First-principles data

[HSE06 hybrid DFT] CsNaF₃ [C2/m, monoclinic]: calculated band gap = 2.59 eV
[r2SCAN meta-GGA] ScAlWO₆ [P3̄1c, trigonal]: energy above hull = 44 meV/atom, cohesive energy = 6.62 eV/atom, density = 6.05 g/cm³, formation energy with spin-orbit coupling = -2.991 eV/atom
[r2SCAN+U] MgMnWO6 [P42nm]: electron effective mass = 1.30 m_e
[r2SCAN meta-GGA] Mg₂HfZr₃N₆ [C2/m, monoclinic]: formation energy = -1.72 eV/atom
[r2SCAN meta-GGA] Y6AlS4 [Cmcm]: elastic constant (C11) = 132 GPa, elastic constant (C12) = 66.8 GPa, elastic constant (C13) = 49.1 GPa, elastic constant (C22) = 123 GPa, elastic constant (C23) = 58.1 GPa, elastic constant (C33) = 145 GPa
[r2SCAN meta-GGA] CsLiCdO2 [C2/m]: volume = 17.4 Å³/atom
[r2SCAN meta-GGA] Mg₃Cu₁₃ [P4mm, tetragonal]: mean Bader charge (Mg) = 1.58 e, mean Bader charge (Cu) = -0.37 e
[r2SCAN+rVV10] Y(NH3)Br3 [P-1]: electrons per atom (filled shells, Y 4d) = 1.3, band centre from the valence band top (filled shells, Y 4d) = -1.80 eV, electrons per atom (filled shells, N 2p) = 4.3, band centre from the valence band top (filled shells, N 2p) = -4.84 eV, electrons per atom (filled shells, H 1s) = 0.4, band centre from the valence band top (filled shells, H 1s) = -6.14 eV